Simulation summary

- an adatom of Al on free-standing monolayer GeS (puckered): HSE06 (remark: the same atoms are lower as another defect; not checked against measurements) binding energy of the free neutral atom to the sheet (positive if bound) 1.65 eV
- interstitial H inside the layer in free-standing monolayer 1T-PtS2: r²SCAN+rVV10 (remark: the same atoms are lower as another defect; not checked against measurements) binding energy of the free neutral atom to the sheet (positive if bound) -0.56 eV
- Ni adatom on free-standing monolayer SnS (puckered): r²SCAN+rVV10 (remark: the same atoms are lower as another defect; not checked against measurements) binding energy of the free neutral atom to the sheet (positive if bound) 3.47 eV
- one Ni adatom on unsupported pentagonal single-layer PdS₂: HSE06 (remark: depends on the cell's size; not checked against measurements) binding energy of the free neutral atom to the sheet (positive if bound) 2.58 eV